Calculated properties

Compound  Space group  System  Method  Theoretical minimum direct energy gap [eV]
HfGeO4  Cmmm  +3% isotropic strain within the (001) plane  GW (G0W0@r2SCAN)  3.564
Al2NP  P3m1  +1% (0001) biaxial strain, out-of-plane dimension fixed  r2SCAN+D3(BJ)  0.332
ordered In0.6Al0.4P0.8Sb0.2  R3m  -  M05  1.715
SrN3Br  P21/m  -  HSE  5.216